Relaxed structures from a DFT study of these cases:
- interstitial O in LiAl (Fd-3m)
- the rearranged defect that began as O on Li's site in LiAl (Fd-3m)
- the rearranged defect that began as O on Al's site in LiAl (Fd-3m)

They can include metastable forms and reference structures, such as a clean host or a free molecule. Learned potentials proposed many of the starting structures, and made any amorphous part.

A periodic cell (Al128Li128O), relaxed in r2SCAN:
257
Lattice="0 12.6885 12.6885 12.6885 0 12.6885 12.6885 12.6885 0" pbc="T T T"
Li 0.044 0.025 0.037
Li 6.319 6.3 0.037
Li 9.515 9.518 0.009
Li 1.845 1.67 1.574
Li 4.674 4.499 1.574
Li 7.924 7.916 1.591
Li 11.117 11.109 1.591
O 3.611 2.733 1.758
Al 6.324 6.301 3.143
Al 12.732 12.709 3.143
Li 3.198 6.317 3.181
Li 6.346 9.514 3.171
Al 9.52 9.512 3.167
Li 9.519 12.686 3.171
Li 12.716 15.834 3.181
Al 2.991 3.353 3.336
Li 4.768 7.917 4.746
Al 7.93 7.907 4.737
Li 11.108 7.925 4.746
Al 11.126 11.103 4.737
Li 11.116 14.265 4.746
Al 4.782 4.725 4.763
Li 7.951 4.767 4.761
Li 1.426 4.919 4.764
Li 7.93 11.102 4.752
Li 14.265 11.082 4.761
Al 14.308 14.251 4.763
Li 4.715 1.629 4.858
Li 3.113 3.231 6.341
Al 3.17 6.331 6.327
Li 6.347 6.329 6.336
Al 9.528 6.337 6.339
Al 6.352 9.5 6.329
Li 9.523 9.509 6.317
Al 12.696 9.505 6.339
Al 9.532 12.681 6.329
Li 12.704 12.686 6.336
Al 12.702 15.863 6.327
Al 6.377 3.173 6.365
Li 9.527 3.174 6.361
Li 15.858 9.505 6.361
Al 15.859 12.655 6.365
Li 19.023 12.698 6.38
Li 4.759 4.755 7.923
Al 7.943 4.76 7.943
Li 11.113 4.753 7.938
Li 1.586 7.923 7.919
Al 4.751 7.914 7.903
Li 7.945 7.912 7.913
Al 11.104 7.929 7.923
Li 14.28 7.919 7.938
Li 4.763 11.085 7.917
Al 7.938 11.095 7.909
Li 11.121 11.088 7.913
Al 14.273 11.089 7.943
Li 7.948 14.27 7.917
Al 11.118 14.282 7.903
Li 14.278 14.274 7.923
Al 17.431 14.29 7.929
Li 11.11 17.447 7.919
Al 14.253 17.468 7.928
Li 7.951 1.583 7.955
Li 17.449 11.082 7.955
Li 6.348 3.169 9.514
Al 9.53 3.175 9.535
Li 3.176 6.345 9.51
Al 6.343 6.347 9.509
Li 9.535 6.335 9.524
Al 12.679 6.354 9.521
Al 3.176 9.488 9.482
Li 6.357 9.48 9.473
Al 9.522 9.511 9.494
Li 12.698 9.498 9.524
Al 15.858 9.502 9.535
Li 19.031 9.5 9.542
Li 3.18 12.673 9.515
Al 6.351 12.682 9.491
Li 9.553 12.675 9.473
Al 12.686 12.69 9.509
Li 15.864 12.685 9.514
Al 19.022 12.699 9.525
Li 22.221 12.691 9.542
Li 6.36 15.853 9.515
Al 9.544 15.857 9.482
Li 12.688 15.857 9.51
Al 15.851 15.871 9.512
Li 9.527 19.038 9.517
Al 12.676 19.045 9.515
Li 12.684 22.194 9.517
Al 4.771 11.042 11.039
Li 7.95 11.083 11.041
Al 7.99 14.261 11.039
Li 11.121 1.597 11.137
Li 7.928 4.76 11.101
Al 11.124 4.751 11.12
Li 14.236 4.797 11.111
Li 4.76 7.933 11.093
Al 7.939 7.928 11.095
Al 14.282 7.908 11.12
Li 17.435 7.911 11.137
Li 11.077 7.956 11.103
Li 1.579 11.065 11.075
Al 11.105 11.094 11.095
Li 14.273 11.105 11.101
Al 17.443 11.099 11.111
Li 20.612 11.11 11.113
Li 4.753 14.28 11.099
Li 11.1 14.273 11.093
Al 14.275 14.273 11.098
Li 17.437 14.284 11.104
Al 20.622 14.278 11.111
Al 11.104 17.443 11.1
Al 17.448 17.446 11.098
Li 7.968 17.454 11.075
Li 14.268 17.453 11.097
Li 11.101 20.62 11.121
Al 14.279 20.617 11.1
Li 6.393 12.64 12.529
Al 3.213 12.585 12.613
Al 6.448 15.819 12.613
Li 9.52 3.179 12.699
Al 12.714 3.177 12.737
Li 15.783 3.25 12.694
Li 6.345 6.346 12.684
Al 9.516 6.346 12.689
Al 15.856 6.318 12.737
Li 12.614 6.419 12.705
Li 3.187 9.523 12.676
Al 6.356 9.517 12.674
Al 12.687 9.516 12.689
Li 15.854 9.513 12.699
Al 19.034 9.513 12.697
Li 9.474 9.559 12.686
Al 9.516 12.677 12.674
Li 12.687 12.688 12.684
Al 15.859 12.688 12.69
Li 19.029 12.693 12.692
Al 22.208 12.688 12.697
Li 9.51 15.846 12.676
Al 12.692 15.856 12.684
Li 15.857 15.864 12.686
Al 19.033 15.862 12.69
Al 9.521 19.022 12.7
Li 12.691 19.03 12.691
Al 15.865 19.029 12.684
Al 12.699 22.2 12.7
Al 4.864 14.168 14.086
Li 11.103 4.767 14.292
Li 7.929 7.932 14.272
Li 14.266 7.929 14.292
Al 17.442 7.933 14.281
Al 11.027 8.006 14.277
Li 4.799 11.122 14.254
Li 11.101 11.104 14.272
Al 14.269 11.105 14.278
Li 17.445 11.101 14.277
Al 20.618 11.103 14.278
Al 7.877 11.156 14.277
Li 7.911 14.233 14.254
Al 11.101 14.27 14.268
Li 14.275 14.272 14.275
Al 17.444 14.277 14.275
Li 20.62 14.276 14.277
Al 23.789 14.279 14.281
Al 7.937 17.42 14.266
Li 11.103 17.429 14.274
Al 14.277 17.444 14.274
Li 17.449 17.446 14.275
Al 20.616 17.452 14.278
Al 11.107 20.614 14.271
Li 14.292 20.618 14.274
Al 17.451 20.62 14.268
Al 14.302 23.784 14.266
Al 14.129 4.903 14.351
Li 9.525 19.019 15.844
Li 12.703 22.196 15.844
Li 9.511 6.36 15.863
Al 12.572 6.461 15.857
Li 12.673 9.522 15.863
Al 15.859 9.519 15.864
Al 9.461 9.572 15.856
Li 9.519 12.691 15.861
Al 12.684 12.691 15.862
Li 15.862 12.687 15.862
Al 19.031 12.69 15.861
Al 6.276 12.756 15.896
Li 6.441 15.815 15.908
Al 9.515 15.841 15.861
Li 12.69 15.851 15.86
Al 15.861 15.86 15.862
Li 19.034 15.859 15.862
Al 22.202 15.862 15.864
Al 12.692 19.029 15.856
Li 15.87 19.031 15.86
Al 19.031 19.038 15.862
Al 15.881 22.206 15.861
Li 19.03 22.202 15.861
Li 15.906 25.281 15.908
Al 14.263 7.937 17.445
Li 7.887 11.146 17.448
Li 14.27 11.103 17.447
Al 17.449 11.1 17.447
Al 14.276 14.272 17.449
Li 17.445 14.276 17.45
Al 20.621 14.272 17.447
Al 11.106 17.437 17.444
Li 14.276 17.445 17.446
Al 17.45 17.445 17.449
Li 20.618 17.451 17.447
Al 23.784 17.459 17.445
Al 14.284 20.615 17.444
Li 11.033 8 17.461
Al 11.094 11.106 17.452
Al 7.95 14.256 17.484
Li 11.1 14.271 17.458
Li 17.45 20.621 17.458
Al 20.615 20.627 17.452
Al 17.466 23.772 17.484
Al 12.684 9.523 19.04
Li 15.857 9.515 19.026
Li 12.687 12.689 19.038
Al 15.862 12.685 19.034
Li 19.03 12.691 19.033
Al 12.693 15.856 19.038
Li 15.857 15.864 19.036
Al 19.036 15.86 19.034
Li 22.206 15.865 19.026
Li 12.69 19.031 19.029
Al 15.865 19.028 19.038
Li 19.032 19.035 19.038
Al 22.199 19.038 19.04
Li 22.17 22.24 19.048
Al 9.523 12.68 19.054
Li 25.317 19.092 19.051
Al 19.041 22.198 19.054
Li 11.108 11.106 20.641
Al 14.27 11.104 20.624
Al 11.11 14.275 20.633
Li 14.283 14.271 20.626
Al 17.443 14.279 20.619
Li 17.451 17.439 20.626
Al 14.27 17.451 20.627
Al 20.617 17.451 20.624
Al 17.446 20.612 20.633
Li 20.615 20.613 20.641
Al 23.768 20.642 20.627
Al 20.611 23.799 20.648
Al 12.695 12.7 22.225
Li 12.703 15.85 22.219
Al 15.854 15.867 22.214
Li 15.871 19.018 22.219
Al 19.021 19.026 22.225
Al 22.2 22.21 22.228
Al 14.303 14.266 23.809
Al 17.455 17.418 23.809
Al 20.615 20.603 23.811
Al 23.806 23.794 23.811

A periodic cell (Al128Li127O), relaxed in r2SCAN:
256
Lattice="0 12.6885 12.6885 12.6885 0 12.6885 12.6885 12.6885 0" pbc="T T T"
Li 6.288 6.309 0.044
Li 9.515 9.512 0.007
Li 0.029 0.071 0.064
Li 4.464 4.67 1.597
Li 7.912 7.92 1.59
Li 11.101 11.104 1.585
Li 1.443 2.012 1.769
O 2.657 3.62 1.829
Al 6.298 6.325 3.142
Al 12.714 12.682 3.143
Li 6.314 3.197 3.183
Li 9.514 6.35 3.173
Al 9.508 9.516 3.169
Li 12.689 9.523 3.173
Li 15.802 12.726 3.172
Al 3.373 2.958 3.347
Li 11.253 14.425 4.607
Li 1.52 4.622 4.737
Li 7.914 4.771 4.745
Al 7.902 7.929 4.739
Li 7.944 11.129 4.749
Al 11.102 11.114 4.735
Li 4.929 1.401 4.78
Al 4.721 4.78 4.755
Li 11.103 7.934 4.753
Li 4.766 7.956 4.768
Li 14.272 11.108 4.762
Al 14.229 14.303 4.763
Li 3.2 3.123 6.321
Al 6.324 3.171 6.321
Li 6.322 6.343 6.332
Li 12.689 6.343 6.347
Al 3.151 6.357 6.341
Al 9.499 6.353 6.328
Al 6.339 9.537 6.34
Li 9.508 9.523 6.316
Al 12.679 9.531 6.333
Al 9.542 12.732 6.309
Li 12.664 12.717 6.324
Al 15.859 12.7 6.325
Li 9.549 15.855 6.318
Li 3.176 9.538 6.366
Al 12.671 15.857 6.409
Li 12.696 18.999 6.354
Li 7.916 1.586 7.911
Al 7.907 4.75 7.896
Li 4.746 4.76 7.916
Li 11.082 4.762 7.918
Li 1.584 7.942 7.945
Al 4.754 7.941 7.935
Li 7.906 7.947 7.909
Al 11.094 7.941 7.91
Li 14.269 7.946 7.919
Li 4.755 11.118 7.945
Al 7.939 11.12 7.914
Li 11.079 11.128 7.909
Al 14.282 11.118 7.904
Li 17.445 11.107 7.92
Li 7.936 14.282 7.922
Li 14.284 14.261 7.928
Al 17.465 14.254 7.923
Al 14.292 17.436 7.937
Al 11.09 14.279 7.958
Li 11.08 17.447 7.966
Li 6.346 3.174 9.511
Al 9.476 3.175 9.47
Li 12.677 3.186 9.517
Li 3.171 6.348 9.515
Al 6.346 6.343 9.507
Li 9.471 6.36 9.462
Al 12.678 6.352 9.488
Li 15.862 6.364 9.52
Al 3.173 9.532 9.536
Li 6.339 9.538 9.525
Al 9.506 9.524 9.494
Al 15.853 9.537 9.488
Li 12.675 9.551 9.476
Al 6.353 12.687 9.524
Li 9.496 12.705 9.531
Al 12.689 12.685 9.511
Li 15.862 12.685 9.51
Al 19.048 12.681 9.517
Li 22.195 12.689 9.517
Al 9.498 15.857 9.544
Li 12.694 15.863 9.51
Al 15.872 15.85 9.514
Li 9.499 19.026 9.545
Al 12.701 19.023 9.527
Li 12.69 22.219 9.541
Al 11.028 4.769 11.011
Li 11.072 7.943 11.045
Li 11.06 1.588 11.065
Li 7.942 4.762 11.101
Li 14.299 4.771 11.099
Li 4.763 7.929 11.098
Al 7.935 7.93 11.103
Al 14.254 7.979 11.051
Li 17.463 7.967 11.081
Li 1.596 11.133 11.149
Al 4.743 11.133 11.129
Li 7.952 11.08 11.105
Al 11.092 11.107 11.092
Li 14.272 11.102 11.091
Al 17.447 11.103 11.097
Li 20.639 11.118 11.129
Li 4.778 14.247 11.131
Al 7.903 14.286 11.13
Li 11.108 14.275 11.1
Al 14.275 14.273 11.099
Li 17.455 14.269 11.097
Al 20.626 14.282 11.109
Li 7.905 17.432 11.147
Al 11.102 17.442 11.112
Li 14.285 17.439 11.104
Al 17.447 17.447 11.097
Li 11.109 20.609 11.112
Al 14.277 20.62 11.11
Li 12.596 6.364 12.541
Al 12.585 3.241 12.56
Al 15.828 6.447 12.623
Li 9.55 3.2 12.706
Li 6.344 6.344 12.685
Al 9.544 6.326 12.699
Li 3.181 9.514 12.695
Al 6.346 9.516 12.691
Li 9.558 9.476 12.686
Al 12.671 9.523 12.668
Li 15.852 9.515 12.667
Al 19.033 9.532 12.703
Li 6.415 12.616 12.709
Al 9.516 12.689 12.69
Li 12.686 12.685 12.683
Al 15.859 12.69 12.683
Li 19.031 12.689 12.689
Al 22.23 12.723 12.715
Li 9.514 15.855 12.701
Al 12.69 15.859 12.692
Li 15.866 15.858 12.686
Al 19.028 15.867 12.683
Al 9.515 19.031 12.699
Li 12.693 19.03 12.693
Al 15.865 19.033 12.691
Al 12.688 22.202 12.693
Al 3.146 12.741 12.767
Li 3.178 15.754 12.767
Al 6.309 15.86 12.752
Al 14.148 4.897 14.098
Li 14.242 7.931 14.232
Li 7.947 7.914 14.27
Al 11.151 7.894 14.275
Al 17.426 7.948 14.268
Al 8.004 11.029 14.277
Li 4.755 11.109 14.291
Li 11.104 11.097 14.274
Al 14.27 11.101 14.266
Li 17.432 11.104 14.276
Al 20.632 11.124 14.275
Li 7.927 14.266 14.293
Al 11.106 14.27 14.28
Li 14.274 14.273 14.274
Al 17.445 14.277 14.273
Li 20.614 14.284 14.266
Al 23.834 14.354 14.305
Al 7.934 17.443 14.285
Li 11.101 17.445 14.279
Al 14.278 17.445 14.276
Li 17.449 17.449 14.277
Al 20.611 17.453 14.27
Al 11.103 20.618 14.279
Li 14.277 20.623 14.277
Al 17.452 20.616 14.28
Al 14.279 23.77 14.278
Li 11.264 4.651 14.42
Al 4.906 14.127 14.36
Li 19.031 9.538 15.846
Li 9.552 6.31 15.862
Al 12.754 6.35 15.891
Li 15.803 6.462 15.914
Li 6.367 9.504 15.863
Al 9.566 9.465 15.854
Li 12.693 9.51 15.86
Al 15.843 9.521 15.863
Al 6.463 12.567 15.86
Li 9.522 12.671 15.863
Al 12.691 12.684 15.862
Li 15.852 12.69 15.86
Al 19.029 12.693 15.857
Li 22.238 12.746 15.855
Al 9.518 15.858 15.866
Li 12.688 15.862 15.863
Al 15.86 15.861 15.862
Li 19.037 15.869 15.859
Al 22.166 15.877 15.861
Al 12.691 19.031 15.862
Li 15.861 19.037 15.864
Al 19.037 19.033 15.863
Al 15.864 22.197 15.866
Al 17.438 11.11 17.443
Al 7.936 14.259 17.447
Li 11.104 14.27 17.448
Al 14.271 14.276 17.45
Li 17.448 14.278 17.446
Al 20.605 14.287 17.445
Al 11.1 17.45 17.447
Al 17.445 17.449 17.449
Al 23.846 17.407 17.42
Li 17.454 20.619 17.448
Al 17.46 23.779 17.445
Li 11.137 7.905 17.459
Al 14.257 7.971 17.492
Li 8.001 11.03 17.463
Al 11.106 11.093 17.452
Li 14.269 11.1 17.459
Li 14.278 17.447 17.451
Li 20.614 17.455 17.463
Al 14.272 20.62 17.45
Al 20.641 20.601 17.453
Al 9.524 12.683 19.041
Li 12.687 12.685 19.039
Al 15.857 12.695 19.039
Li 19.029 12.695 19.029
Li 9.513 15.857 19.025
Al 12.686 15.864 19.034
Li 15.864 15.857 19.037
Al 19.026 15.865 19.041
Al 15.862 19.037 19.036
Li 19.034 19.03 19.041
Al 22.232 19.011 19.028
Li 15.868 22.203 19.033
Al 19.045 22.192 19.041
Al 12.681 9.532 19.062
Li 22.238 22.171 19.054
Li 19.092 25.307 19.057
Li 11.104 11.11 20.647
Al 14.274 11.116 20.638
Al 11.104 14.273 20.623
Li 14.268 14.282 20.628
Al 17.449 14.274 20.628
Al 14.28 17.447 20.619
Li 17.437 17.447 20.628
Al 20.625 17.441 20.623
Al 17.455 20.615 20.629
Li 20.632 20.594 20.627
Al 23.8 20.603 20.642
Al 20.645 23.768 20.631
Al 12.698 12.697 22.226
Li 15.849 12.711 22.224
Al 15.863 15.852 22.212
Li 19.021 15.871 22.218
Al 19.028 19.012 22.226
Li 19.051 22.213 22.206
Al 22.211 22.196 22.229
Al 14.261 14.308 23.804
Al 17.405 17.439 23.822
Al 20.602 20.609 23.815
Al 23.796 23.81 23.816

A periodic cell (Al127Li128O), relaxed in r2SCAN:
256
Lattice="0 12.6885 12.6885 12.6885 0 12.6885 12.6885 12.6885 0" pbc="T T T"
Li 6.359 6.339 0.028
Li 3.188 3.162 0.061
Li 1.412 1.536 1.536
Li 7.95 7.952 1.561
Li 11.067 11.072 1.58
Li 4.934 4.63 1.68
Al 2.943 3.06 3.06
Al 6.386 6.422 3.147
Li 6.345 9.486 3.146
Li 3.188 0.061 3.162
Li 9.476 6.336 3.171
Al 9.504 9.511 3.187
Li 12.675 9.52 3.174
Al 12.624 12.629 3.17
Li 9.507 12.669 3.171
Li 3.289 6.001 3.409
O 3.311 4.277 4.277
Li 4.934 1.68 4.63
Li 7.796 4.621 4.621
Li 4.757 7.935 4.745
Li 14.271 11.121 4.748
Al 14.186 14.172 4.725
Li 1.608 4.809 4.809
Li 4.967 4.752 4.752
Al 7.915 7.935 4.756
Li 11.081 7.921 4.764
Li 7.923 11.092 4.758
Al 11.068 11.076 4.754
Li 11.102 14.256 4.759
Li 3.289 3.409 6.001
Li 6.359 0.028 6.339
Li 9.476 3.171 6.336
Li 6.287 6.321 6.321
Al 9.482 6.327 6.327
Li 12.684 6.346 6.346
Li 9.493 9.505 6.342
Al 12.687 9.517 6.342
Li 6.345 12.686 6.344
Al 9.517 12.688 6.349
Al 15.882 12.708 6.29
Li 9.525 15.86 6.34
Al 12.702 15.858 6.315
Al 6.386 3.147 6.422
Li 0.044 6.382 6.382
Li 3.172 9.511 6.374
Al 6.346 9.529 6.358
Li 12.66 12.647 6.352
Al 3.213 6.47 6.47
Li 14.339 14.32 7.845
Li 4.757 4.745 7.935
Al 7.915 4.756 7.935
Li 11.081 4.764 7.921
Li 7.911 7.927 7.927
Al 11.091 7.927 7.927
Li 14.277 7.929 7.929
Li 4.764 11.113 7.944
Al 7.93 11.11 7.939
Li 11.098 11.09 7.94
Al 14.296 11.107 7.916
Li 17.432 11.112 7.906
Li 7.933 14.277 7.936
Al 11.12 14.285 7.921
Al 17.424 14.305 7.888
Li 11.122 17.443 7.912
Al 14.333 17.448 7.898
Li 7.95 1.561 7.952
Li 1.59 8.009 8.009
Al 4.763 7.991 7.991
Li 6.345 3.146 9.486
Al 9.504 3.187 9.511
Li 12.675 3.174 9.52
Li 9.493 6.342 9.505
Al 12.687 6.342 9.517
Li 3.172 6.374 9.511
Al 6.346 6.358 9.529
Al 9.513 9.523 9.523
Li 12.703 9.513 9.513
Al 15.863 9.512 9.512
Li 19.019 9.514 9.514
Li 3.171 12.698 9.527
Al 6.348 12.697 9.529
Li 9.531 12.696 9.512
Al 12.71 12.698 9.499
Li 15.875 12.71 9.494
Al 19.001 12.684 9.501
Li 6.35 15.859 9.526
Al 9.534 15.863 9.505
Li 12.725 15.873 9.49
Al 15.864 15.857 9.523
Li 9.528 19.032 9.509
Al 12.706 19.018 9.501
Al 3.193 9.577 9.577
Li 6.342 9.559 9.559
Li 11.067 1.58 11.072
Li 14.271 4.748 11.121
Li 7.923 4.758 11.092
Al 11.068 4.754 11.076
Li 4.764 7.944 11.113
Al 7.93 7.939 11.11
Li 11.098 7.94 11.09
Al 14.296 7.916 11.107
Li 17.432 7.906 11.112
Li 1.606 11.15 11.15
Li 7.944 11.131 11.131
Al 11.112 11.109 11.109
Li 14.286 11.1 11.1
Al 17.445 11.1 11.1
Li 20.586 11.095 11.095
Li 4.755 14.28 11.111
Al 7.95 14.279 11.092
Li 11.112 14.28 11.102
Al 14.283 14.277 11.102
Li 17.448 14.273 11.099
Al 20.605 14.267 11.085
Al 11.112 17.45 11.098
Li 14.286 17.449 11.095
Al 17.45 17.448 11.099
Li 7.951 17.455 11.086
Li 11.102 20.596 11.1
Al 14.277 20.627 11.101
Al 4.752 11.157 11.157
Al 12.624 3.17 12.629
Li 12.66 6.352 12.647
Al 6.374 15.859 12.644
Li 9.507 3.171 12.669
Li 6.345 6.344 12.686
Al 9.517 6.349 12.688
Al 15.882 6.29 12.708
Li 3.171 9.527 12.698
Al 6.348 9.529 12.697
Li 9.531 9.512 12.696
Al 12.71 9.499 12.698
Li 15.875 9.494 12.71
Al 19.001 9.501 12.684
Li 6.362 12.747 12.747
Al 9.511 12.718 12.718
Li 12.699 12.691 12.691
Al 15.863 12.688 12.688
Li 19.027 12.684 12.684
Al 22.188 12.678 12.678
Li 25.325 12.665 12.665
Li 9.5 15.869 12.716
Al 12.697 15.865 12.685
Li 15.864 15.863 12.684
Al 19.033 15.859 12.687
Al 9.508 19.009 12.695
Li 12.691 19.036 12.685
Al 15.863 19.036 12.69
Al 12.685 22.207 12.684
Al 3.184 12.758 12.758
Al 14.186 4.725 14.172
Li 11.102 4.759 14.256
Li 14.339 7.845 14.32
Li 7.933 7.936 14.277
Al 11.12 7.921 14.285
Al 17.424 7.888 14.305
Li 4.755 11.111 14.28
Al 7.95 11.092 14.279
Li 11.112 11.102 14.28
Al 14.283 11.102 14.277
Li 17.448 11.099 14.273
Al 20.605 11.085 14.267
Al 11.121 14.28 14.28
Li 14.275 14.276 14.276
Al 17.448 14.276 14.276
Li 20.622 14.276 14.276
Al 23.766 14.264 14.264
Al 7.895 17.42 14.318
Li 17.448 17.446 14.272
Al 20.621 17.446 14.273
Li 11.109 17.458 14.269
Al 14.277 17.45 14.276
Al 11.089 20.615 14.274
Li 14.272 20.622 14.276
Al 17.449 20.623 14.276
Al 14.265 23.801 14.274
Al 4.825 14.359 14.359
Li 7.814 14.42 14.42
Li 9.525 6.34 15.86
Al 12.702 6.315 15.858
Li 6.35 9.526 15.859
Al 9.534 9.505 15.863
Li 12.725 9.49 15.873
Al 15.864 9.523 15.857
Al 6.374 12.644 15.859
Li 9.5 12.716 15.869
Al 12.697 12.685 15.865
Li 15.864 12.684 15.863
Al 19.033 12.687 15.859
Al 9.564 15.864 15.864
Li 12.681 15.868 15.868
Al 15.861 15.862 15.862
Li 19.036 15.861 15.861
Al 22.208 15.864 15.864
Li 25.36 15.86 15.86
Al 12.688 19.037 15.862
Li 15.86 19.035 15.86
Al 19.034 19.031 15.859
Al 15.856 22.206 15.858
Li 11.122 7.912 17.443
Al 14.333 7.898 17.448
Al 11.112 11.098 17.45
Li 14.286 11.095 17.449
Al 17.45 11.099 17.448
Al 7.895 14.318 17.42
Li 17.448 14.272 17.446
Al 20.621 14.273 17.446
Li 14.269 17.448 17.448
Al 17.448 17.447 17.447
Li 20.624 17.449 17.449
Al 14.273 20.619 17.444
Li 17.447 20.62 17.441
Al 20.623 20.617 17.445
Al 17.452 23.789 17.435
Li 7.951 11.086 17.455
Li 11.109 14.269 17.458
Al 14.277 14.276 17.45
Al 11.105 17.453 17.453
Al 23.797 17.457 17.457
Li 9.528 9.509 19.032
Al 12.706 9.501 19.018
Al 9.508 12.695 19.009
Li 12.691 12.685 19.036
Al 15.863 12.69 19.036
Al 12.688 15.862 19.037
Li 15.86 15.86 19.035
Al 19.034 15.859 19.031
Al 15.859 19.03 19.03
Li 19.034 19.033 19.033
Al 22.207 19.037 19.037
Li 15.864 22.209 19.017
Al 19.03 22.2 19.027
Li 11.102 11.1 20.596
Al 14.277 11.101 20.627
Al 11.089 14.274 20.615
Li 14.272 14.276 20.622
Al 17.449 14.276 20.623
Al 14.273 17.444 20.619
Li 17.447 17.441 20.62
Al 20.623 17.445 20.617
Al 17.444 20.615 20.615
Li 20.615 20.619 20.619
Al 23.803 20.624 20.624
Al 20.613 23.791 20.609
Al 12.685 12.684 22.207
Al 15.856 15.858 22.206
Li 15.864 19.017 22.209
Al 19.03 19.027 22.2
Al 22.201 22.205 22.205
Li 25.371 22.232 22.232
Li 22.198 25.356 22.197
Al 14.265 14.274 23.801
Al 17.452 17.435 23.789
Al 20.613 20.609 23.791
Al 23.774 23.785 23.785
Li 22.198 22.197 25.356
